Computed values

methylated amorphous SiO₂ with 2.8 × 10¹⁴ Si-CH₃/cm² and 1.4 × 10¹⁴ OH/cm² (SiOCH model), reaction O-H* + Ru(PhEt)(Et-chd) → O-Ru(PhEt)(Et-chd·H)* (Ru(PhEt)(Et-chd) = (1-ethyl-1,4-cyclohexadiene)(ethylbenzene)ruthenium) at a full inhibitor layer of acetic acid (bound by AcOH + OH* → C2H3O2* + H2O; 0.7 per nm²), 10 Pa gas pressure, 1.45 nm² cell
functional: transition-state theory on optB88-vdW//r2SCAN+rVV10
remark: not checked against measurements; crowded by its periodic images; one patch of a glass that a learned potential made; the product can fall back, so it assumes a further step that takes 1 s; the slab may have a lower form; with estimated vibrations
log10 of the net turnover frequency in s⁻¹ at 150 °C, neglecting competing reactions: -15.3
log10 of the net turnover frequency in s⁻¹ at 250 °C, neglecting competing reactions: -15.5
log10 of the net turnover frequency in s⁻¹ at 350 °C, neglecting competing reactions: -15.6